DFT results

With PBE0-D3(BJ), we obtain for the gas-phase reaction SeMeI → SeMe + I a Se-I distance to the leaving ligand in the reactant of 2.504 Å, a total Wiberg-Mayer bond order to the leaving ligand of 0.99, a relaxed force constant of the bond that breaks of 192 N/m, a Bader charge on the leaving ligand in the reactant of -0.07 e and an electronic dissociation energy to unrelaxed fragments of 222 kJ/mol.
Calculations on a-InGaZnO (In:Ga:Zn = 1:3:2) with one O atom replaced by N (at an O site originally bonded to Ga at 1.82 Å, Ga at 1.83 Å, Zn at 1.99 Å) with r2SCAN (remark: a learned potential made the glass; not checked against measurements, and a related check on crystals missed; one site in one model) yield a reaction energy of filling the O vacancy (negative if favourable) (from ½N2, charge 0 when empty and -1 when filled, Fermi level at the conduction band minimum) of 0.01 eV and a reaction energy of filling the O vacancy (negative if favourable) (from ½N2, charge +2 when empty and -1 when filled, Fermi level at the conduction band minimum) of -1.39 eV.
Calculations on a free-standing (0001) film of 4 cation layers cut from layered hexagonal (P63/mmc) AlN (indexed on a 3.3 × 3.3 × 4.1 Å cell, bare) with LDA on r2SCAN+rVV10 geometries (remark: not checked against measurements) yield a surface energy (mean of both faces) of 1.11 J/m2, an energy relative to the bulk wurtzite (P63mc) phase of 503.5 meV per cation, an energy of the crystal that it was cut from relative to the bulk wurtzite (P63mc) phase of 177.8 meV per cation and a magnitude of the difference between its faces' vacuum levels of 0.00 eV.
With r2SCAN, we obtain for an Ru atom dissolved interstitially in amorphous HfAl₂O₅ (charge 0, mean over cells) (remark: a learned potential made the glass; a saddle is unconfirmed) a Bader charge of Ru (at the transition state of migration) of 0.03 e, a net spin moment (at the transition state of migration) of 0 μB, a distance from Ru to its nearest atom (at the transition state of migration) of 2.05 Å and a strain energy of the glass (at the transition state of migration) of 1.25 eV.
With HSE06 on r2SCAN geometries, we obtain for an O atom (bonded to 1 Ga and 3 Zn; 2.86 Å from the defect) at an O vacancy holding one H (charge +1; as H on metal; the missing O was bonded to 2 Ga and 1 Zn; nearest metals Ga at 1.9 Å, Zn at 1.9 Å, Ga at 2.4 Å, Ga at 2.4 Å and Ga at 3.4 Å) in a-In–Ga–Zn–O with cation ratio In:Ga:Zn = 2:1:1 (remark: such values missed their lab check; a learned potential made the glass) a quadrupole coupling C_Q of ¹⁷O of -3.01 MHz.
With r2SCAN, we obtain for strontium at the hafnium position (Sr(Hf)) in baddeleyite-type HfO₂ (net spin 2 μB at charge +2 and 1 μB at charge +1, in a metastable form at charge +2) (remark: one charge would lose its carrier to a band; depends on the cell's size; the host also self-traps holes; such barriers missed their lab check, and real ones can be far lower) a classical capture barrier from the configuration-coordinate curves (hole capture at charge +1) of 0.20 eV and a Marcus capture barrier (hole capture at charge +1) of 0.20 eV.
With r2SCAN, we obtain for ZrO₂ (polar orthorhombic, Pca2_1) co-doped with La on 3.12% and Gd on 3.12% of cation sites, with charge-compensating vacancies on 1.56% of the O sublattice (stress-free, one quasi-random Zr30LaGdO63 cell, single domain, axis 1 the long one and 3 along the polarization as counted from fluorite) (remark: not checked against measurements) an elastic constant C44 of 81 GPa, an elastic constant C55 of 75 GPa and an elastic constant C66 of 107 GPa.
Calculations on an Cu atom dissolved interstitially in amorphous MgSiO₃ (charge 0, mean over cells' lowest sites) with DD-PBE0 on r2SCAN geometries (remark: not checked against measurements; a learned potential made the glass; the glass settled further in some cells) yield a solution energy (against a free Cu atom) of -0.43 eV.
With r2SCAN, we obtain for C on N's site next to C on Si's site in beta-Si3N4 (space group P63/m) (charge -1, on the N site with 3 Si at 1.73 to 1.74 Å) a Bader charge of Si (mean over 3 atoms 3.3 Å from the defect's centre) of 3.08 e, a Bader charge of N (one atom 3.5 Å from the defect's centre) of -2.32 e, a Bader charge of Si (one atom 3.9 Å from the defect's centre) of 3.07 e, a Bader charge of N (one atom 4.1 Å from the defect's centre) of -2.31 e, a Bader charge of N (one atom 5.0 Å from the defect's centre) of -2.32 e and a Bader charge of N (one atom 5.1 Å from the defect's centre) of -2.32 e.
With ωB97M-V//PBE0-D3(BJ), we obtain for the gas-phase reaction Lu(OtBu)3 → Lu(OH)(OtBu)2 + Me2C=CH2 (remark: not checked against measurements) an activation enthalpy at 298 K (one step) of 272.3 kJ/mol, a Gibbs energy of activation at 298 K and 1 bar (one step) of 274 kJ/mol, a Gibbs energy of activation at 500 K and 1 bar (one step) of 276 kJ/mol and a Gibbs energy of activation at 700 K and 1 bar (one step) of 278 kJ/mol.
Calculations on the gas-phase ion-pair formation e⁻ + pyrrolidine → C4H8N⁺ (SMILES [CH]1CCCN1) + H⁻ + e⁻ with r2SCAN-D4//ωB97X-D3(BJ) (remark: not checked against measurements) yield a thermochemical threshold energy at 0 K of 8.30 eV.
Calculations on a 2-atom In cluster on Ru(0001), with a full layer of H in fcc hollows (lowest form found, unreacted with the surface) with PBEsol (remark: the same calculation in r2SCAN+rVV10 missed its lab check) yield a binding energy per atom against isolated adatoms (positive if bound) of 0.04 eV, an energy to detach one atom as an isolated adatom of 0.07 eV and a binding energy per atom against free atoms (positive if bound) of 2.59 eV.
With ωB97M-V//ωB97X-D3(BJ), we obtain for gaseous Rh(hfac)(CO) (hfac: hexafluoroacetylacetonate) an energy of the triplet relative to the singlet of 22.5 kJ/mol.
With HSE06-D3//r2SCAN+rVV10, we obtain for the Si(100)-(2×1) surface bearing one OH and one H per Si–Si dimer (all OH on the same side of the row) plus adsorbed atomic sulfur (coverage 0.85 per nm²) (remark: not checked against measurements; a bond of the surface opens) an adsorption energy (negative if bound) of -4.66 eV.
Calculations on the gas-phase ion-pair formation e⁻ + Ru(C2Me2)(CO)3 → Ru(C2Me2)(CO)2⁻ + CO⁺ + e⁻ (C2Me2: 2-butyne) with r2SCAN-D4//ωB97X-D3(BJ) (remark: not checked against measurements) yield a thermochemical threshold energy at 0 K of 14.14 eV.
With PBE0-D3(BJ)//ωB97X-D3(BJ), we obtain for the gas-phase dissociative electron attachment e⁻ + Fe(CO)4(CNMe) → Fe(CO)4 + CNMe⁻ (as loosely held pieces) (CNMe: methyl isocyanide) (remark: not checked against measurements; the double hybrid and the other functionals disagree; a ground state's spin is unsure) a thermochemical threshold energy at 0 K of 2.12 eV.
Calculations on an Y atom dissolved interstitially in amorphous Al₂O₃ (charge +3, mean over cells) with r2SCAN (remark: a learned potential made the glass) yield a Bader charge of Y (at the start of migration) of 2.27 e, a net spin moment (at the start of migration) of 0 μB, a distance from Y to its nearest atom (at the start of migration) of 2.17 Å and a strain energy of the glass (at the start of migration) of 4.78 eV.
With PBE0-D3(BJ)//ωB97X-D3(BJ), we obtain for the gas-phase ion-pair formation e⁻ + ZnMe(OEt) → ZnMe⁻ + OEt⁺ (rearranged) + e⁻ (remark: not checked against measurements) a thermochemical threshold energy at 0 K of 9.15 eV.
Calculations on SiCl4 adsorbed on bare Si0.5Ge0.5(100), with buckled dimers (p(2×2)) (1.22 nm² cell) with transition-state theory on rev-vdW-DF2//r2SCAN+rVV10 (remark: not checked against measurements; one random arrangement of the alloy) yield a Arrhenius activation energy of molecular desorption (250 °C) of 0.31 eV, a log10 of the rate constant of molecular desorption in s⁻¹ (150 °C) of 11.9, a log10 of the rate constant of molecular desorption in s⁻¹ (250 °C) of 12.6 and a log10 of the rate constant of molecular desorption in s⁻¹ (350 °C) of 13.1.
Calculations on an O atom (of a hydroxyl; neighbours In at 2.14 Å (which has 6 O), In at 2.31 Å (6 O); H at 0.968 Å; 0.97 Å from the defect) at interstitial H (charge -1; as a hydroxyl; nearest metals In at 2.6 Å, Ga at 2.8 Å, Ga at 2.8 Å, In at 2.9 Å and Ga at 3.0 Å) in amorphous indium gallium oxide with an atomic In:Ga ratio of 3:1 with HSE06 on r2SCAN geometries (remark: such values missed their lab check; a learned potential made the glass; it may ionize in a larger cell; metals trap two of the electrons, and in HSE06 such forms are almost never as stable as charge +1) yield a quadrupole coupling C_Q of ¹⁷O of -7.36 MHz and a field-gradient asymmetry η of 0.37.
With optB88-vdW//rev-vdW-DF2, we obtain for an adlayer of (CH3)3CN on Si-terminated Mo3Si(110) (1.35 nm² cell) (remark: not checked against measurements) a mean formation energy per adsorbate (0.7 per nm², against CH4(g), NH3(g) and H2(g)) of 1.71 eV, a mean formation energy per adsorbate (1.5 per nm², against CH4(g), NH3(g) and H2(g)) of 1.68 eV, a mean formation energy per adsorbate (2.2 per nm², against CH4(g), NH3(g) and H2(g)) of 1.68 eV, a mean formation energy per adsorbate (3.0 per nm², against CH4(g), NH3(g) and H2(g)) of 1.82 eV and a mean formation energy per adsorbate (3.7 per nm², against CH4(g), NH3(g) and H2(g)) of 2.27 eV.
Calculations on *NH₃ + *I → *NH₂ + *HI over Mo/N-terminated β-phase Mo₂N(001) with r2SCAN+rVV10//rev-vdW-DF2 (remark: not checked against measurements; the program warned about an electronic state) yield a reaction energy (each species adsorbed separately) of 2.25 eV.
Calculations on an ordered monolayer of the thiol C6H6S (R-SH → RS* + H*, R = phenyl, H* on a surface anion) on pristine m-WO₃(001) (1.84 molecules per nm², 1 per cell) with r2SCAN+rVV10 on rev-vdW-DF2 geometries (remark: not checked against measurements; protons moved, so the layer isn't quite the equation's product) yield a reaction energy per molecule (from the uncoated surface and the gas, negative if favourable) of -1.12 eV.
With binary-encounter-Bethe (BEB) theory on Hartree-Fock orbitals with an ωB97M-V threshold, we obtain for gaseous TiS (name: titanium monosulfide) (remark: not checked against measurements; Hartree-Fock's electronic state may differ from DFT's) an electron-impact ionization rate coefficient (Maxwellian electrons, kT = 2 eV) of 1.3e-15 m³/s, an electron-impact ionization rate coefficient (Maxwellian electrons, kT = 3 eV) of 6.8e-15 m³/s, an electron-impact ionization rate coefficient (Maxwellian electrons, kT = 5 eV) of 2.9e-14 m³/s and an electron-impact ionization rate coefficient (Maxwellian electrons, kT = 10 eV) of 1e-13 m³/s.
With r2SCAN, we obtain for an O atom (neighbours Ga at 1.84 Å (which has 4 O), Ga at 1.85 Å (4 O), Ga at 1.93 Å (3 O); 3.67 Å from the defect) at an O vacancy (charge +1; the missing O was bonded to 3 Ga; nearest metals Ga at 1.8 Å, Ga at 2.1 Å, Ga at 2.6 Å, Ga at 3.1 Å and Ga at 3.1 Å) in amorphous gallium zinc oxide with an atomic Ga:Zn ratio of 5:1 (remark: not checked against measurements; a learned potential made the glass; this form is never the stable one in HSE06) an isotropic ¹⁷O hyperfine coupling of -58.8 MHz, a principal ¹⁷O hyperfine value (smallest in size) of -50.8 MHz, a principal ¹⁷O hyperfine value (middle in size) of -50.9 MHz and a principal ¹⁷O hyperfine value (largest in size) of -74.6 MHz.
Calculations on an O vacancy (charge +1; the missing O was bonded to 1 In, 1 Ga and 2 Zn; nearest metals Ga at 1.9 Å, In at 2.0 Å, Zn at 2.0 Å, Zn at 2.8 Å and Zn at 2.9 Å) in amorphous In-Ga-Zn oxide (In:Ga:Zn = 5:1:6) with r2SCAN (remark: not checked against measurements; a learned potential made the glass; it may ionize in a larger cell; this form is never the stable one in HSE06) yield a standard deviation of the whole ESR pattern from In, Ga and H hyperfine splittings of 230.8 mT, a standard deviation of the whole ESR pattern from In, Ga and H hyperfine splittings (without the nucleus that adds most) of 21.7 mT and a participation ratio of the spin (as a share of a cell of about 160 atoms) of 0.072.
With r2SCAN-D4/SMD//B3LYP-D4, we obtain for the aqueous cleavage of the Si-O bond of Si(OSiH3)(OH)2-OSiH3 (a cluster model of SiO2) by water (helped by NH4⁺) (3 further explicit waters, etchant at 1 mol/L, associative path) (remark: this method missed its lab check) a Gibbs energy of the reactant complex relative to the separated reactants (25 °C) of 11.5 kJ/mol, a Gibbs energy of the first intermediate relative to the separated reactants (adduct, 25 °C) of 59.8 kJ/mol, a Gibbs energy of the second transition state relative to the separated reactants (H transfer, 25 °C) of 78.8 kJ/mol, a Gibbs energy of the second intermediate relative to the separated reactants (adduct, 25 °C) of 80.0 kJ/mol, a Gibbs energy of the third intermediate relative to the separated reactants (adduct, 25 °C) of 70.0 kJ/mol and a Gibbs energy of the fourth transition state relative to the separated reactants (Si-O breaks, 25 °C) of 74.3 kJ/mol.
With harmonic transition-state theory on r2SCAN+rVV10//rev-vdW-DF2, we obtain for the reaction CH2NH2* → CHNH2* + H* on Al-terminated RuAl(100) (remark: the same calculation in rev-vdW-DF2 missed its lab check on barriers) a log10 of the forward rate constant in s⁻¹ (200 °C) of -4.2, a log10 of the forward rate constant in s⁻¹ (300 °C) of -1.0, a log10 of the forward rate constant in s⁻¹ (400 °C) of 1.2 and a log10 of the backward rate constant in s⁻¹ (300 °C, per site at unit coverages) of 8.6.
Calculations on the gas-phase ion-pair dissociation e⁻ + TaOCl → TaO⁺ + Cl⁻ + e⁻ with B2GP-PLYP-D3(BJ)//ωB97X-D3(BJ) (remark: not checked against measurements; a ground state's spin is unsure; lacks the spin-orbit correction) yield a thermochemical threshold energy at 0 K of 8.79 eV.
With HISS, we obtain for interstitial H near the a-SiO₂/a-InGaZnO₄ interface (4.1 Å into the amorphous SiO2 from interface 2, bonded to 1 O at charge +1, bonded to 1 Si at charge -1) (remark: one site in one model; one charge is only metastable; not converged with the cell's size; the same calculation in HSE06 missed its lab check) a transition level above valence band of amorphous InGaZnO4 (+1/-1) of 4.09 eV.
Calculations on an In atom (neighbours O at 2.06, 2.13, 2.17, 2.23, 2.24 and 2.34 Å; nearest metal Ga at 2.84 Å; 5.05 Å from the defect) at an O vacancy holding one H (charge 0; as H on metal; the missing O was bonded to 1 In, 1 Ga and 1 Zn; nearest metals Zn at 1.8 Å, In at 2.4 Å, Ga at 2.8 Å, In at 3.2 Å and Zn at 3.4 Å) in amorphous InGaZnO4 of low density (5.53 g/cm³) with HSE06 on r2SCAN geometries (remark: not checked against measurements; a learned potential made the glass; it may ionize in a larger cell; this method's Ga and In couplings were 30 to 70% too small in two measured radicals; the isotropic part lacks core polarization; this form is never the stable one in HSE06) yield an isotropic ¹¹⁵In hyperfine coupling of 79.9 MHz, a principal ¹¹⁵In hyperfine value (smallest in size) of 78.6 MHz, a principal ¹¹⁵In hyperfine value (middle in size) of 79.2 MHz and a principal ¹¹⁵In hyperfine value (largest in size) of 81.9 MHz.
With r2SCAN on r2SCAN+rVV10 geometries, we obtain for an S atom (bonded to 2 O, and to Cu of the surface) of intact adsorbed SO2 on bare Cu(111) (coverage 1.14 per nm²) a Bader charge of S (ground state) of 1.59 e, a Bader charge of S (with the core hole, counting its charge) of 1.11 e and an adsorbate's gain of Bader electrons with the core hole (which overstates the charge transfer) of 0.87.